[r2SCAN] alpha-tungsten, dilute Ru solute: enthalpy of solution of Ru substituting for W = 0.96 eV, ΔH_sol(Ru on W site) at saturation = 1.02 eV, relaxation volume of Ru on the W site = -1.9 Å3
[PBEsol] Sc5Pd2Ga5 [Immm]: B_0 = 100 GPa
[r²SCAN+rVV10] Ca2LaZn [C2/m] (remark: the magnetic order is undecided): maximum magnetic moment on an individual atom = 0.14 μB, μ_0M_s = 0.04 T, Fermi-level spin polarization magnitude = 50 %
[r2SCAN] HgGaAlO4 [Imma], (110)-oriented surface (remark: on (110), nearest to Ga and O): activation barrier E_a for H2O(ads) dissociation with the exchange-correlation functional employed = 0.12 eV, transition-state energy for H2O dissociation with the trial's functional = -0.71 eV
[r²SCAN+U] Cr2V4O13 [P21/c]: B_0 = 48 GPa
[PBEsol] CaLa2Bi2 [P4/mbm]: shear modulus μ = 32 GPa, Young's modulus (Y) = 78 GPa
[r²SCAN+rVV10] CsGaS2-mC16: E_form = -1.26 eV per atom
[r²SCAN+rVV10] Sc4Al2O [I4/mmm]: mean atomic volume = 19.3 Å³ per atom
[band alignment in G0W0 (on r²SCAN's bands)] cesium hexafluoroantimonate [R-3], (11-20)-oriented surface: G0W0 ionization potential = 12.87 eV, depth of the G0W0 conduction band minimum below the vacuum level at the most stable surface = 2.37 eV
[r²SCAN+rVV10] Sc2OsAu [Fm-3m]: E_form = -0.62 eV per atom
[PBEsol] Nb4CoSi [P4/mcc], (210)-oriented surface, no spin: surface formation energy = 2.92 J/m^2
[HSE06] Sn4(CO3)Cl6·H2O [P21/m]: calculated minimum direct energy gap = 3.86 eV
[r²SCAN+rVV10] Rb3OCl [Pnma]: shear modulus μ = 7 GPa, Young's modulus (Y) = 18 GPa
[r²SCANh] Ba8Sr8ZrTi15O48 [Imm2]: mean atomic volume = 12.5 Å³ per atom
[r²SCAN+rVV10] chalcopyrite AGSe [I-42d], (211)-oriented surface: surface formation energy = 0.59 J/m^2
[r²SCAN+rVV10] La5RuTe4 [I4/m]: B_0 = 53 GPa